In₃Au₂ (P6₃/mmc, No. 194), (0001) surface plane, film thickness 6.6 Å by DFT-r2SCAN -> electronic density of states near the Fermi level (within about 0.2 eV) 0.338 states/eV per atom
AuTi₄SiN₂ (P6̄m2, No. 187), neutral Si on the Au site (Si_Au), 32-atom host supercell by DFT-r2SCAN -> electronic density of states near the Fermi level (within about 0.4 eV) 0.511 states/eV per atom
K2BiSbS2Se2 (Cm) by DFT-HSE06 -> theoretical band gap 1.54 eV
AgCaSr (C2/m, No. 12) by DFT-HSE06 -> electronic density of states near the Fermi level (within about 0.2 eV) 0.619 states/eV per atom
SnIn₂CuAu₂ (R3m, No. 160), neutral Cu on the Au site (Cu_Au) (next to 1 Cu, 4 In and 3 Sn), 24-atom host supercell by DFT-r2SCAN -> electronic density of states near the Fermi level (within about 0.4 eV) 0.341 states/eV per atom
CuGaBr4 (I-4), Te substituting for Br, 1 in 20 by N12 -> theoretical max. energy gap near E_F 1.725 eV, theoretical E_LUMO − E_HOMO 0.279 eV
CuLi₄NBr₂ (Immm, No. 71) by DFT-PBEsol -> G_H 20.11 GPa, Young's modulus (Voigt–Reuss–Hill average) 51.07 GPa, VRH Poisson's ratio 0.270, longitudinal wave speed c_L in a polycrystal 4.422 km/s, transverse wave speed c_T in a polycrystalline solid 2.482 km/s
GaYb (Pm3̄m, No. 221), (110) surface plane, film thickness 12.4 Å by r2SCAN+D3(BJ) (remark: 4f levels left out) -> theoretical band gap 0.00 eV
CuSrGe₂ (P2₁/m, No. 11) by DFT-HSE06 -> theoretical band gap 0.00 eV
alpha-AlNaH₄, (101) surface plane, film thickness 9.0 Å by DFT-HSE06 -> theoretical lowest direct bandgap 5.561 eV
Pd₅ScTe (P4/mmm, No. 123), Br incorporated on the Te sublattice (Br_Te), substituted fraction x = 1/4 by optB88-vdW -> electronic density of states near the Fermi level (within about 0.4 eV) 0.475 states/eV per atom
Al5P2As2Sb (R3m), C substituting for P (site 1 of 2), 1 in 8 by DFT-r2SCAN (remark: doubtful: the moment doesn't fit the electron count, so bands are partly filled on this k-mesh) -> theoretical max. energy gap near E_F 0.446 eV, theoretical E_LUMO − E_HOMO 0.000 eV
SnMn₄O₈ (C2/m, No. 12), neutral vacancy on the O sublattice (V_O) (site 3 of 3), 26-atom host supercell by OFR2 (remark: not the ground state) -> total spin magnetic moment of the cell 32 Bohr magnetons, maximum local spin moment 4.132 Bohr magnetons
W₂Nb₂Ti₃N₇ (P3m1, No. 156) by HISS -> electronic density of states near the Fermi level (within about 0.4 eV) 0.254 states/eV per atom
MgCdSTe (R3m), (11-20) surface, 10.8 Å film by DFT-HSE06 -> VBM depth below vacuum 5.81 eV
Cu₂Ti (P6₃/mmc, No. 194), (101̄0) surface plane, film thickness 12.5 Å by EAM (force field) -> surface energy σ 1.64 J/m²
Mg4GaSn (P4/mmm), (101) surface, 7.6 Å film by HISS (remark: doubtful: it includes the strain energy of another functional's geometry) -> surface energy σ 0.60 J/m²
Al₂AgSrSi (Imm2, No. 44), (100) surface plane, film thickness 4.2 Å by DFT-PBEsol -> surface energy σ 1.06 J/m²
SnPt₃La (P4mm, No. 99), neutral La self-interstitial (Laᵢ), 30-atom host supercell by DFT-HSE06 -> electronic density of states near the Fermi level (within about 0.4 eV) 0.384 states/eV per atom
Al₅Ru₆W (Cmmm, No. 65) by DFT-r2SCAN -> electronic density of states near the Fermi level (within about 0.4 eV) 0.489 states/eV per atom
YLi₂O₆I (R3̄, No. 148), (112̄0) surface plane, film thickness 7.7 Å by DFT-r2SCAN -> surface energy σ 1.59 J/m²
SnSi6C (Cm), (010) surface, 3.6 Å film by rev-vdW-DF2 -> VBM depth below vacuum 4.91 eV
TiTl₂LiCl₆ (R3̄, No. 148), (101̄0) surface plane, film thickness 6.0 Å by DFT-r2SCAN -> net magnetic moment μ 0.10 Bohr magnetons per atom
Lu₃Li₃Se₅S (Cm, No. 8) by DFT-r2SCAN -> hole effective mass (harmonic mean over directions) 0.702 m_e, G_H 30.43 GPa, Young's modulus (Voigt–Reuss–Hill average) 75.15 GPa, alloy formation enthalpy from the R3̄m parent compounds LiLuS₂ and LiLuSe₂ 3.460 meV per atom, VRH Poisson's ratio 0.235, longitudinal wave speed c_L in a polycrystal 3.763 km/s